FeNp2N3 (space group Immm)
functional: r2SCAN
reflectance (450 nm): 32 %
reflectance (550 nm): 34 %
reflectance (633 nm): 37 %
reflectance (650 nm): 38 %

La4Mg5Co2 (space group P2/m)
functional: r2SCAN
reflectance (450 nm): 55 %
reflectance (550 nm): 58 %
reflectance (633 nm): 62 %
reflectance (650 nm): 63 %

Y2NiP2 (space group P63/mmc)
functional: r2SCAN
reflectance (450 nm): 34 %
reflectance (550 nm): 43 %
reflectance (633 nm): 39 %
reflectance (650 nm): 40 %

Y8BSe4S3 (space group R-3m)
functional: r2SCAN
reflectance (450 nm): 16 %
reflectance (550 nm): 31 %
reflectance (633 nm): 46 %
reflectance (650 nm): 47 %